DFT results

At the MACE-MPA-0 (machine-learned potential) level, MoRu (P-6m2) (ε_[11-20] = +2%, uniaxial) shows a cell volume per atom of 15.0 Å³/atom.

According to DFT-LDA, sinoite (disilicon dinitride oxide) (ε_[100] = +1%, uniaxial) has a theoretical band gap E_g of 5.41 eV.